DFT results

TPSS predicts that Ga1 K2 Se6 Tl1 in Cm, No. 8 (remark: doubtful: it includes the strain energy of another functional's geometry) has an energy of mixing from KTlSe3 and KGaSe3 in the Cmc21 structure of 63.57 meV/atom.